crystal & symmetry & case & theory & remark & computed E$_g$ [eV] \\
\hline
YSc$_2$In$_2$N$_5$ & C2/m, No. 12 & - & DFT (LDA) & - & 1.35 \\
(001) Sr$_3$SeTe$_2$ surface & Immm, No. 71 & 6.9 Å film & mBEEF & - & 1.58 \\
LaScTiRuO$_6$ & R3, No. 146 & - & PBEsol+DMFT & - & 2.00 \\
Y$_6$AsBi$_2$Sb$_3$ & C2, No. 5 & - & DFT (r2SCAN) & - & 0.00 \\
(010) GeSiO$_4$ surface & Cmmm, No. 65 & 12.3 Å film & hybrid DFT (HSE06) & - & 4.44 \\
Zn2InPN4 & Pmn21 & - & r2SCANh & - & 2.68 \\
Ba4CaTe5 & - & (11-20) film, about 10 Å thick ({110} on the underlying cubic axes), with Sr for the outermost Ba & HISS & - & 2.57 \\
InBNP & Cm, No. 8 & - & vdW-DF2 & - & 0.00 \\
Mo2IrNiGe2 & P-4m2 & (001) surface, 12.6 Å film & hybrid DFT (HSE06) & - & 0.00 \\
Pt$_4$Pd$_3$Sb & I4/mmm, No. 139 & - & HSE12s & - & 0.00 \\
YbAuIn2 & Cmcm & (001) surface, 7.5 Å film & hybrid DFT (HSE06) & - & 0.00 \\
(10$\bar{1}$0) La$_3$Pt$_2$In$_3$ surface & P$\bar{6}$2m, No. 189 & 20.2 Å film & DFT-PBEsol & - & 0.00 \\
RbSnTe$_2$S & P$\bar{1}$, No. 2 & - & HISS & - & 1.75 \\
(11$\bar{2}$0) Pb$_3$SnO$_6$ surface & R$\bar{3}$, No. 148 & 11.9 Å film & DFT (LDA) & - & 0.88 \\
(001) BaTiS$_4$ surface & C2/c, No. 15 & 11.1 Å film & hybrid DFT (HSE06) & - & 2.26 \\
Ti2TaMn & P4/mmm & - & hybrid DFT (HSE06) & - & 0.00 \\
beta-RbCrCl3 & C2/m & (100) surface, 18.0 Å film & DFT (r2SCAN) & not the ground state & 0.90 \\
(11$\bar{2}$0) TlCdAsBr$_6$ surface & P312, No. 149 & 6.9 Å film & HISS+SOC & - & 4.06 \\
Ba$_2$IrCuO$_6$ & I4/m, No. 87 & - & N12 & - & 0.00 \\
Hf$_3$ZrIr$_4$Sb$_4$ & P$\bar{4}$2m, No. 111 & - & hybrid DFT (HSE06) & - & 0.00 \\
(010) ZnInNO surface & Pmc2$_1$, No. 26 & 11.6 Å film & TM & - & 0.27 \\
Ba$_2$CN$_2$Br$_2$ & C2/m, No. 12 & - & hybrid DFT (HSE06) & - & 4.98 \\
SrCaNCl & R3m, No. 160 & - & HISS & - & 3.70 \\
Au$_5$Ag$_6$Sn & Immm, No. 71 & - & HSE12s & - & 0.00 \\